Calculated properties

cubic SrWF$_{6}$ (Fm$\bar{3}$m, No. 225), starting from the Fm-3m structure / vdW-DF-cx / energy relative to the P312 structure 53.00 meV/atom
monoclinic PdAg$_{2}$Sn$_{4}$ (C2/m, No. 12) / DFT (PBEsol) / formation energy -0.19 eV per atom